Calculated properties

strained cells' stresses (r²SCAN+rVV10) run on CsKSb2Sn2 (P3m1, trigonal), temperature: 300, bands: hse06, carriers: electrons, doping: 19 finished: longitudinal elastic constant supplied to AMSET = 45 GPa
strained cells' stresses (r²SCAN) run on BaCu2O4 (Cmmm, orthorhombic), temperature: 900, bands: hse06, carriers: electrons, doping: 19 finished: longitudinal elastic constant supplied to AMSET = 108 GPa
strained cells' stresses (r²SCAN+rVV10) run on Al2GeIn2Te4 (C2, monoclinic), temperature: 600, carriers: electrons, doping: 19 finished: longitudinal elastic constant supplied to AMSET = 62 GPa
strained cells' stresses (r²SCAN) run on Ag3NaNi2O6 (R-3c, rhombohedral), temperature: 600, bands: hse06, carriers: electrons, doping: 19 finished: longitudinal elastic constant supplied to AMSET = 200 GPa
strained cells' stresses (r²SCAN) run on Al2AuCuTe4 (I-42m, tetragonal), temperature: 600, bands: hse06, carriers: electrons, doping: 19 finished: longitudinal elastic constant supplied to AMSET = 87 GPa
strained cells' stresses (r²SCAN) run on BiLa3O7 (Cmcm, orthorhombic), temperature: 900, bands: hse06, carriers: electrons, doping: 19 finished: longitudinal elastic constant supplied to AMSET = 203 GPa
strained cells' stresses (r²SCAN+rVV10) run on Bi2S2Se (R-3m, rhombohedral), temperature: 900, carriers: holes, doping: 19 finished: longitudinal elastic constant supplied to AMSET = 62 GPa
strained cells' stresses (r²SCAN+rVV10) run on Ag3Au3Nb2Te8 (R3m), temperature: 300, bands: hse06, carriers: holes, doping: 19 finished: longitudinal elastic constant supplied to AMSET = 47 GPa
strained cells' stresses (r²SCAN+rVV10) run on Co4LaSb9Sn3 (R3, rhombohedral) finished: longitudinal elastic constant supplied to AMSET = 186 GPa
strained cells' stresses (r²SCAN) run on AuBi8Hf4Rh9Sn2Zr6 (P-4, tetragonal), temperature: 900, bands: hse06, carriers: electrons, doping: 19 finished: longitudinal elastic constant supplied to AMSET = 209 GPa
strained cells' stresses (r²SCAN) run on Ga4HgO8Zn (F-43m, cubic), temperature: 300, bands: hse06, carriers: electrons, doping: 19 finished: longitudinal elastic constant supplied to AMSET = 266 GPa
strained cells' stresses (r²SCAN+rVV10) run on InSbSe (Pnma, orthorhombic), temperature: 600, bands: hse06, carriers: electrons, doping: 19 finished: longitudinal elastic constant supplied to AMSET = 33 GPa
strained cells' stresses (r²SCAN+rVV10) run on SeSi2Te5Tl4 (C2, monoclinic) finished: longitudinal elastic constant supplied to AMSET = 21 GPa
strained cells' stresses (r²SCAN) run on Ag3Cu3Ta2Te8 (R3m), temperature: 600, bands: hse06, carriers: electrons, doping: 19 finished: longitudinal elastic constant supplied to AMSET = 46 GPa
strained cells' stresses (r²SCAN) run on O8Pd3Sn (P2, monoclinic) finished: longitudinal elastic constant supplied to AMSET = 331 GPa
strained cells' stresses (r²SCAN) run on Rb4HgGa12Sb6P4 (I-43m), temperature: 900, bands: hse06, carriers: electrons, doping: 19 finished: longitudinal elastic constant supplied to AMSET = 103 GPa
strained cells' stresses (r²SCAN) run on BeSb4Zn (P41, tetragonal), temperature: 600, bands: hse06, carriers: electrons, doping: 19 finished: longitudinal elastic constant supplied to AMSET = 86 GPa
strained cells' stresses (r²SCAN+U) run on GeO4W (P213, cubic), temperature: 600, bands: hse06, carriers: holes, doping: 19 finished: longitudinal elastic constant supplied to AMSET = 31 GPa
strained cells' stresses (r²SCAN) run on BiAlTe (Pnma), temperature: 600, bands: hse06, carriers: electrons, doping: 19 finished: longitudinal elastic constant supplied to AMSET = 44 GPa
strained cells' stresses (r²SCAN) run on In4S3 (C2/m, monoclinic), temperature: 600, bands: hse06, carriers: holes, doping: 19 finished: longitudinal elastic constant supplied to AMSET = 41 GPa
strained cells' stresses (r²SCAN) run on AsSbZn (P41212, tetragonal), temperature: 600, bands: hse06, carriers: electrons, doping: 19 finished: longitudinal elastic constant supplied to AMSET = 91 GPa
strained cells' stresses (r²SCAN) run on SiTe4Tl2Zn (I-42m, tetragonal), temperature: 600, bands: hse06, carriers: holes, doping: 19 finished: longitudinal elastic constant supplied to AMSET = 43 GPa
strained cells' stresses (r²SCAN) run on Be2GeN4Si (I-4, tetragonal), temperature: 300, bands: hse06, carriers: holes, doping: 19 finished: longitudinal elastic constant supplied to AMSET = 450 GPa
strained cells' stresses (r²SCAN) run on Ag2GeMgTe4 (Pc, monoclinic) finished: longitudinal elastic constant supplied to AMSET = 59 GPa
strained cells' stresses (r²SCAN+rVV10) run on SeTe2 (C2, monoclinic), temperature: 900, bands: hse06, carriers: electrons, doping: 19 finished: longitudinal elastic constant supplied to AMSET = 43 GPa
strained cells' stresses (r²SCAN+rVV10) run on I2Pb (P63/mmc, hexagonal), temperature: 600, bands: hse06, carriers: holes, doping: 19 finished: longitudinal elastic constant supplied to AMSET = 23 GPa
strained cells' stresses (r²SCAN+rVV10) run on SnGeSe2 (P21/c), temperature: 600, bands: hse06, carriers: electrons, doping: 19 finished: longitudinal elastic constant supplied to AMSET = 57 GPa
strained cells' stresses (r²SCAN+rVV10) run on BiCd2SbI4 (R3m), temperature: 600, bands: hse06, carriers: electrons, doping: 19 finished: longitudinal elastic constant supplied to AMSET = 32 GPa
strained cells' stresses (r²SCAN+rVV10) run on Zn4BiSb7 (P21), temperature: 600, bands: hse06, carriers: electrons, doping: 19 finished: longitudinal elastic constant supplied to AMSET = 76 GPa
strained cells' stresses (r²SCAN) run on KBaYWO6 (F-43m), temperature: 900, bands: hse06, carriers: electrons, doping: 19 finished: longitudinal elastic constant supplied to AMSET = 258 GPa
strained cells' stresses (r²SCAN+rVV10) run on pyrite-type CdSe2 finished: longitudinal elastic constant supplied to AMSET = 91 GPa
strained cells' stresses (r²SCAN) run on CuAuSiTe3 (P21), temperature: 600, bands: hse06, carriers: electrons, doping: 19 finished: longitudinal elastic constant supplied to AMSET = 88 GPa